- rhombohedral RbLaO2 (space group R-3m), neutral O self-interstitial (O_i), 28-atom supercell: PBE maximum displacement of a host atom from its unrelaxed position 0.487 Å
- Ba2LaNbO6 (space group C2/m), neutral O vacancy (3-fold site), 30-atom cell: PBE maximum displacement of a host atom from its unrelaxed position 0.112 Å
- cubic MgCdAl4O8 (space group F-43m), neutral Li at an interstitial site (Li_i), 28-atom supercell: PBE maximum displacement of a host atom from its unrelaxed position 0.329 Å
- rock-salt hafnium nitride (space group Fm-3m), neutral H at an interstitial site (H_i), 32-atom supercell: PBEsol maximum displacement of a host atom from its unrelaxed position 0.129 Å
- orthorhombic MgZnO2 (space group Amm2), neutral H at an interstitial site (H_i), 32-atom simulation cell, -0.5% equibiaxial strain parallel to (10-10): PBEsol maximum displacement of a host atom from its unrelaxed position 0.393 Å
- monoclinic ZrSe3 (zirconium triselenide) (space group P2_1/m), neutral Se self-interstitial (Se_i), 32-atom supercell: PBE+D3(BJ) maximum displacement of a host atom from its unrelaxed position 0.883 Å
- NaSb3F10 (space group P63), neutral Cu interstitial, 28-atom cell: PBE maximum displacement of a host atom from its unrelaxed position 0.866 Å
- body-centered cubic tantalum, neutral C at an interstitial site (C_i), 32-atom supercell: PBEsol maximum displacement of a host atom from its unrelaxed position 0.395 Å
- Ga5AlN6 (space group Cm), neutral Al interstitial, 24-atom cell: PBE maximum displacement of a host atom from its unrelaxed position 1.898 Å
- cubic InN (indium nitride) (space group F-43m), neutral Cu at an interstitial site (Cu_i), 32-atom supercell: r²SCAN maximum displacement of a host atom from its unrelaxed position 0.118 Å
- monoclinic GeSi2 (space group Cm), neutral Ge self-interstitial (Ge_i), 36-atom supercell: PBEsol maximum displacement of a host atom from its unrelaxed position 0.147 Å
- Mg2SiO4 (space group Fd-3m), neutral O vacancy, 28-atom cell: r²SCAN maximum displacement of a host atom from its unrelaxed position 0.088 Å
- monoclinic ZrWAl6 (space group C2/m), neutral H at an interstitial site (H_i), in-plane biaxial strain of +1%, (001)-oriented ({101} in the tetragonal setting), supercell size 24 atoms: PBEsol maximum displacement of a host atom from its unrelaxed position 0.073 Å
- triclinic Ga7P4As2Sb (space group P1), neutral Cu at an interstitial site (Cu_i), 28-atom supercell: PBEsol maximum displacement of a host atom from its unrelaxed position 0.136 Å
- hexagonal SiC (silicon carbide) (space group P-6m2), neutral O at an interstitial site (O_i), 36-atom supercell: rev-vdW-DF2 maximum displacement of a host atom from its unrelaxed position 1.305 Å
- monoclinic Hf3CN2 (space group P2_1/m), neutral C self-interstitial (C_i), 24-atom supercell: r²SCAN maximum displacement of a host atom from its unrelaxed position 1.296 Å
- trigonal MgZnSe2 (space group P3m1), neutral Zn self-interstitial (Zn_i), 36-atom supercell: PBEsol maximum displacement of a host atom from its unrelaxed position 0.104 Å
- cubic AuCdSb (space group F-43m), neutral Cd self-interstitial (Cd_i), 24-atom supercell: PBEsol maximum displacement of a host atom from its unrelaxed position 0.117 Å
- orthorhombic Mg2ZnS3 (space group Immm), neutral Zn self-interstitial (Zn_i), 30-atom supercell: PBE maximum displacement of a host atom from its unrelaxed position 1.100 Å
- rhombohedral Hf3Ge3N8 (space group R3), neutral N self-interstitial (N_i), 28-atom supercell: PBEsol maximum displacement of a host atom from its unrelaxed position 0.458 Å
- hexagonal SrPd5 (space group P6/mmm), neutral O at an interstitial site (O_i), 36-atom supercell: LDA maximum displacement of a host atom from its unrelaxed position 0.205 Å
- monoclinic CaZrNb2O8 (space group C2), neutral missing O atom (v_O) (site 1 of 4), 24-atom supercell: PBE maximum displacement of a host atom from its unrelaxed position 0.217 Å
- trigonal SnPtSe4 (space group P-3m1), neutral Sn self-interstitial (Sn_i), 24-atom supercell: PBE+D3(BJ) maximum displacement of a host atom from its unrelaxed position 2.047 Å
- monoclinic SnSi2Ge3 (space group Cm), neutral Sn self-interstitial (Sn_i), 36-atom supercell: PBEsol maximum displacement of a host atom from its unrelaxed position 2.755 Å
- monoclinic InAlAsBi (space group Pm), neutral As self-interstitial (As_i), 32-atom supercell: r²SCAN maximum displacement of a host atom from its unrelaxed position 1.295 Å
- tetragonal InGa5Al2N8 (space group I-4m2), neutral Li at an interstitial site (Li_i), 32-atom supercell: PBEsol maximum displacement of a host atom from its unrelaxed position 0.133 Å
- orthorhombic perovskite barium titanate, neutral missing O atom (v_O) (next to 1 Ti), 30-atom supercell: PBE maximum displacement of a host atom from its unrelaxed position 0.335 Å
- hexagonal InS (indium monosulfide) (space group P-6m2), neutral S self-interstitial (S_i), 32-atom supercell: PBE+D3(BJ) maximum displacement of a host atom from its unrelaxed position 1.160 Å
- Ca3GeO (space group Imma), neutral H interstitial, 30-atom cell: r²SCAN maximum displacement of a host atom from its unrelaxed position 0.157 Å
- trigonal K2GeF6 (potassium hexafluorogermanate) (space group P-3), neutral F self-interstitial (F_i), 27-atom supercell: r²SCAN maximum displacement of a host atom from its unrelaxed position 0.558 Å
- cubic Cs2SnCl6 (cesium hexachlorostannate) (space group Fm-3m), neutral H at an interstitial site (H_i), 36-atom supercell: LDA maximum displacement of a host atom from its unrelaxed position 0.401 Å
- monoclinic GeSiO4 (space group P2_1), neutral F at an interstitial site (F_i), 24-atom supercell: PBEsol maximum displacement of a host atom from its unrelaxed position 0.595 Å